First-principles data

[harmonic transition-state theory on RPBE//rev-vdW-DF2] reaction Cu(P(CH3)3)(Cp)* → Cu(cyclo[CCHCHCHCH])(P(CH3)3)* + H* on Al-terminated θ-CuAl2(001) precovered with 3.3 (Cp) per nm², A = 1.83 nm² (remark: the surface itself rearranges; the layer rearranges into a higher form than its reference, and a lower one may exist; the search may have missed a lower arrangement of the layer; any barrier to entering the layer is left out; may be too fast, as any rise to the separated fragments isn't counted): log10 of the reactive uptake coefficient at 300 °C, excluding site blocking by the layer = -29.8
[harmonic transition-state theory on r2SCAN+rVV10//rev-vdW-DF2] RuOF4* → RuOF3* + F* on Ru(0001) already carrying 9.8 × 10¹⁴ O adatoms/cm², A = 1.02 nm² (remark: the same calculation in rev-vdW-DF2 missed its lab check on clean surfaces' barriers; the barrier may be too high, as the path starts above the reactants' lowest state; the layer rearranges into a higher form than its reference, and a lower one may exist; the path may rise further; only an estimate, as no saddle converged; may be too fast, as any rise to the separated fragments isn't counted): log10 of the reactive uptake coefficient at 300 °C, excluding site blocking by the layer = 0.0
[harmonic transition-state theory on r2SCAN+rVV10//rev-vdW-DF2] the reaction SiH2I2* → SiHI2* + H* on Si-terminated TaSi2(10-12) precovered with 7.9 CH3 per nm², 1.53 nm² cell (remark: the same calculation in rev-vdW-DF2 missed its lab check on clean surfaces' barriers; the layer has a lower arrangement that the search missed; the surface itself rearranges; the saddle is mainly another motion than the bond's breaking): log10 of the reactive uptake coefficient at 300 °C, excluding site blocking by the layer = -4.7
[harmonic transition-state theory on RPBE//rev-vdW-DF2] reaction Rh(MeCp)(chd)* → Rh(MeCp)* + chd* on Rh(211) precovered with 11.2 H per nm², 1.78 nm² cell, chd: 1,3-cyclohexadiene (remark: DFT didn't follow the whole path; an earlier saddle may be higher; may be too fast, as any rise to the separated fragments isn't counted): log10 of the reactive uptake coefficient at 300 °C, excluding site blocking by the layer = -22.6
[harmonic transition-state theory on RPBE//rev-vdW-DF2] the reaction SiH2I2* → SiHI2* + H* on Si-terminated tetragonal MoSi2(112) precovered with 8.1 Cl per nm², 1.24 nm² cell (remark: the layer has a lower arrangement that the search missed; the surface itself rearranges; the layer rearranges into a higher form than its reference, and a lower one may exist; may include a further rebuilding of the surface): log10 of the reactive uptake coefficient at 300 °C, excluding site blocking by the layer = -34.2
[harmonic transition-state theory on RPBE//rev-vdW-DF2] BH3* → BH2* + H* on Mo(110) precovered with 4.5 N(CH3)2/nm², A = 1.12 nm² (remark: the layer rearranges into a higher form than its reference, and a lower one may exist; any barrier to entering the layer is left out): log10 of the reactive uptake coefficient at 300 °C, excluding site blocking by the layer = 0.0
[harmonic transition-state theory on optB88-vdW//rev-vdW-DF2] reaction chd* → cyclo[CH2CHCHCHCHCH]* + H* on Ir(111) precovered with 1.9 (MeCp) per nm², 1.61 nm² cell, chd: 1,3-cyclohexadiene (remark: the same calculation in rev-vdW-DF2 missed its lab check on clean surfaces' barriers; any barrier to entering the layer is left out; may be too fast, as any rise to the separated fragments isn't counted): log10 of the reactive uptake coefficient at 300 °C, excluding site blocking by the layer = 0.0
[harmonic transition-state theory on RPBE//rev-vdW-DF2] Al(CH3)2Cl* → Al(CH3)2* + Cl* on Al/Ni-terminated NiAl(110) with 8.5 preadsorbed CO per nm², A = 0.94 nm² (remark: the saddle has no imaginary mode on a rigid slab; any barrier to entering the layer is left out; may be too fast, as any rise to the separated fragments isn't counted): log10 of the reactive uptake coefficient at 300 °C, excluding site blocking by the layer = -16.9
[harmonic transition-state theory on rev-vdW-DF2] elementary step MoBr4* → MoBr3* + Br* on the Si termination of Mo3Si(110) at 14.8 nm⁻² H precoverage, A = 1.35 nm² (remark: this method missed its lab check on clean surfaces' barriers; the layer rearranges into a higher form than its reference, and a lower one may exist; may be too fast, as any rise to the separated fragments isn't counted): log10 of the reactive uptake coefficient at 300 °C, excluding site blocking by the layer = 0.0
[harmonic transition-state theory on optB88-vdW//rev-vdW-DF2] reaction CO2* → CO* + O* on Ru/Si-terminated CsCl-type RuSi(110) precovered with 6.2 CO per nm², A = 0.97 nm² (remark: the same calculation in rev-vdW-DF2 missed its lab check on clean surfaces' barriers; any barrier to entering the layer is left out): log10 of the reactive uptake coefficient at 300 °C, excluding site blocking by the layer = -3.4
[harmonic transition-state theory on r2SCAN+rVV10//rev-vdW-DF2] the reaction SiCl2* → SiCl* + Cl* on Co/Si-terminated CoSi(100) precovered with 10.2 O per nm², 1.17 nm² cell (remark: the same calculation in rev-vdW-DF2 missed its lab check on clean surfaces' barriers; the saddle has no imaginary mode on a rigid slab; the surface itself rearranges; the energy of spin polarization is rev-vdW-DF2's; counts from the reactant's rearranged layer; may include a further rebuilding of the surface; any barrier to entering the layer is left out; the slab's lower magnetic state isn't used): log10 of the reactive uptake coefficient at 300 °C, excluding site blocking by the layer = 0.0
[harmonic transition-state theory on optB88-vdW//rev-vdW-DF2] dissociation of SiHCl3* into SiCl3* and H* on the Si-terminated C54 TiSi2(111) surface precovered with 13.2 F atoms/nm², A = 1.36 nm² (remark: the same calculation in rev-vdW-DF2 missed its lab check on clean surfaces' barriers; the barrier may be too high, as the path starts above the reactants' lowest state; the surface itself rearranges; counts from the reactant's rearranged layer; the top may be too high, as its layer is in a higher form than the reactant's; the search may have missed a lower arrangement of the layer; may include a further rebuilding of the surface; the layer is metastable; may be too fast, as any rise to the separated fragments isn't counted): log10 of the reactive uptake coefficient at 300 °C, excluding site blocking by the layer = -18.1
[harmonic transition-state theory on optB88-vdW//rev-vdW-DF2] reaction PtCl2(CO)2* → PtCl2(CO)* + CO* on Si-terminated PtSi(011) (axes b < a < c) precovered with 17.7 Pt per nm², A = 1.58 nm² (remark: the same calculation in rev-vdW-DF2 missed its lab check on clean surfaces' barriers; the surface itself rearranges; may be too fast, as any rise to the separated fragments isn't counted): log10 of the reaction probability per gas-surface collision at 300 °C = 0.0
[harmonic transition-state theory on RPBE//rev-vdW-DF2] the reaction CoH(PF3)4* → Co(PF3)4* + H* on Si-terminated CoSi2(111) precovered with 5.4 Cl per nm², 1.49 nm² cell (remark: only an estimate, as no saddle converged; may be too fast, as any rise to the separated fragments isn't counted): log10 of the reactive uptake coefficient at 300 °C, excluding site blocking by the layer = -17.1
[harmonic transition-state theory on RPBE//rev-vdW-DF2] the reaction SiH4* → SiH3* + H* on Si-terminated NbSi2(10-12) precovered with 9.1 Cl per nm², 1.53 nm² cell (remark: the layer has a lower arrangement that the search missed; the surface itself rearranges; the layer rearranges into a higher form than its reference, and a lower one may exist; the search may have missed a lower arrangement of the layer; may include a further rebuilding of the surface; the barrier may be far too high, as the top wasn't joined to the reactant; any barrier to entering the layer is left out; no saddle, as the path falls straight to the products): log10 of the reactive uptake coefficient at 300 °C, excluding site blocking by the layer = -11.3
[harmonic transition-state theory on optB88-vdW//rev-vdW-DF2] the reaction AlH3(N(CH3)3)* → AlH3* + N(CH3)3* on Al-terminated Al3Ti(110) precovered with 3.6 N(CH3)2 per nm², 1.4 nm² cell (remark: the same calculation in rev-vdW-DF2 missed its lab check on clean surfaces' barriers; getting through the layer probably has a higher barrier; no saddle, as the path falls straight to the products; may be too fast, as any rise to the separated fragments isn't counted): log10 of the reactive uptake coefficient at 300 °C, excluding site blocking by the layer = -0.2
[harmonic transition-state theory on RPBE//rev-vdW-DF2] dissociation of adsorbed Si3H8 into adsorbed SiH3SiHSiH3 and adsorbed H on Ni-terminated δ-Ni2Si(100), axes ordered b < a < c, at a CO precoverage of 5.7 nm⁻², A = 1.05 nm²: log10 of the reactive uptake coefficient at 300 °C, excluding site blocking by the layer = -9.5
[harmonic transition-state theory on RPBE//rev-vdW-DF2] the reaction SiH2I2* → SiHI2* + H* on Ni/Si-terminated NiSi(111) precovered with 1.3 iPr-amd per nm², 1.54 nm² cell, iPr-amd: N,N'-diisopropylacetamidinate (remark: any barrier to entering the layer is left out): log10 of the reactive uptake coefficient at 300 °C, excluding site blocking by the layer = -16.8